Simulation summary

Formula  Symmetry  Case  Theory  Remark  Result
α-quartz silica  -  oxygen interstitial, total spin moment of 1 μB in the -1 charge state and 0 μB in the -2 charge state, with a metastable structure in the -2 charge state  DD-r2SCAN  other motions may carry the capture; one vibration describes it poorly; such barriers missed their lab check, and real ones can be far lower  Marcus barrier height for electron trapping at the defect with charge -1 0.41 eV
zinc-blende Si0.5Ge0.5  -  boron interstitial defect, ordered alloy, total magnetic moment 1 μB for q = 0 and 0 μB for q = -1, metastable configuration for q = -1  HISS  one charge is never the lowest (negative U); a lower electronic state was found; other motions may carry the capture; such barriers missed their lab check, and real ones can be far lower  non-radiative hole-capture barrier by Marcus theory, starting from charge state -1 0.73 eV
silicon  -  substitutional titanium atom, total magnetic moment 0 μB for q = 0 and 1 μB for q = -1  DD-r2SCAN  such barriers missed their lab check, and real ones can be far lower  Marcus barrier height for electron trapping at the defect with charge 0 0.18 eV
beta-silicon nitride  -  phosphorus substitutional on silicon, total magnetic moment 0 μB for q = +1 and 1 μB for q = 0  DD-r2SCAN  one charge is never the lowest (negative U); the carrier changes its orbital on the way; such barriers missed their lab check, and real ones can be far lower  Marcus barrier height for electron trapping at the defect with charge +1 0.00 eV; ΔE_b for hole capture, q = 0 (classical, from potential energy curves along the configuration coordinate) 1.46 eV; non-radiative hole-capture barrier by Marcus theory, starting from charge state 0 2.01 eV
beta-gallium oxide  -  carbon interstitial defect, total spin moment of 1 μB in the +3 charge state and 0 μB in the +2 charge state, with a metastable structure in the +3 charge state  HSE06  one charge is never the lowest (negative U); other motions may carry the capture; the carrier changes its orbital on the way; one vibration describes it poorly; such barriers missed their lab check, and real ones can be far lower  Marcus barrier height for electron trapping at the defect with charge +3 0.22 eV
cubic diamond (carbon)  -  substitutional hafnium atom, total magnetic moment 1 μB for q = +1 and 0 μB for q = 0  DD-r2SCAN  such barriers missed their lab check, and real ones can be far lower  non-radiative hole-capture barrier by Marcus theory, starting from charge state 0 0.10 eV
monoclinic hafnium oxide  No. 14  ruthenium substitutional on hafnium, total magnetic moment 2 μB for q = 0 and 1 μB for q = -1  DD-r2SCAN  the host also self-traps holes; such barriers missed their lab check, and real ones can be far lower  non-radiative hole-capture barrier by Marcus theory, starting from charge state -1 1.49 eV
4H-silicon carbide  No. 186  iridium interstitial defect, total spin moment of 1 μB in the +2 charge state and 0 μB in the +1 charge state, with a metastable structure in the +1 charge state  r2SCAN  one charge is never the lowest (negative U); a lower electronic state was found; other motions may carry the capture; such barriers missed their lab check, and real ones can be far lower  Marcus barrier height for electron trapping at the defect with charge +2 0.21 eV
germanium  -  vacancy–fluorine defect pair (V_Ge–F_i), total magnetic moment 2 μB for q = -1 and 1 μB for q = -2  DD-r2SCAN  the spin is unsure; the carrier changes its orbital on the way; one vibration describes it poorly; such barriers missed their lab check, and real ones can be far lower  Marcus barrier height for electron trapping at the defect with charge -1 0.00 eV; non-radiative hole-capture barrier by Marcus theory, starting from charge state -2 0.29 eV
α-alumina  -  phosphorus substitutional on oxygen, total magnetic moment 1 μB for q = +4 and 0 μB for q = +3  DD-r2SCAN  it has rearranged away from the named sites; an unsure charge correction; such barriers missed their lab check, and real ones can be far lower  Marcus barrier height for electron trapping at the defect with charge +4 2.37 eV; ΔE_b for hole capture, q = +3 (classical, from potential energy curves along the configuration coordinate) 1.29 eV; non-radiative hole-capture barrier by Marcus theory, starting from charge state +3 0.72 eV
ordered Hf0.5Zr0.5O2  No. 7  platinum substitutional on hafnium, total magnetic moment 0 μB for q = 0 and 1 μB for q = -1  DD-r2SCAN  such barriers missed their lab check, and real ones can be far lower  Marcus barrier height for electron trapping at the defect with charge 0 0.30 eV
m-zirconia  -  aluminum substitutional on zirconium, total magnetic moment 1 μB for q = 0 and 0 μB for q = -1  HSE06  the same atoms are lower as another defect; from an extrapolated curve; such barriers missed their lab check, and real ones can be far lower  Marcus barrier height for electron trapping at the defect with charge 0 1.77 eV
InGaZnO4  P2/m  Cr on Ga's site, with its cations ordered, net spin 2 μB at charge +1 and 3 μB at charge 0  r2SCAN  from an extrapolated curve; such barriers missed their lab check, and real ones can be far lower  Marcus barrier height for electron trapping at the defect with charge +1 0.13 eV; ΔE_b for hole capture, q = 0 (classical, from potential energy curves along the configuration coordinate) 0.03 eV; non-radiative hole-capture barrier by Marcus theory, starting from charge state 0 0.03 eV
indium phosphide  -  gallium substitutional on phosphorus, total spin moment of 0 μB in the +4 charge state and 1 μB in the +3 charge state, with a metastable structure in the +3 charge state  r2SCAN  it has rearranged away from the named sites; one charge is never the lowest (negative U); other motions may carry the capture; such barriers missed their lab check, and real ones can be far lower  Marcus barrier height for electron trapping at the defect with charge +4 0.51 eV
hafnon (hafnium silicate)  -  silicon vacancy, total spin moment of 1 μB in the -1 charge state and 2 μB in the -2 charge state, with a metastable structure in the -1 charge state  HISS  may be a broken-symmetry spin state; one charge is never the lowest (negative U); the spin is unsure; other motions may carry the capture; such barriers missed their lab check, and real ones can be far lower  Marcus barrier height for electron trapping at the defect with charge -1 1.90 eV; non-radiative hole-capture barrier by Marcus theory, starting from charge state -2 0.28 eV
gallium nitride  -  fluorine interstitial defect, total magnetic moment 1 μB for q = 0 and 0 μB for q = -1  DD-r2SCAN  one charge is never the lowest (negative U); from an extrapolated curve; such barriers missed their lab check, and real ones can be far lower  Marcus barrier height for electron trapping at the defect with charge 0 0.15 eV; ΔE_b for hole capture, q = -1 (classical, from potential energy curves along the configuration coordinate) 0.08 eV; non-radiative hole-capture barrier by Marcus theory, starting from charge state -1 0.08 eV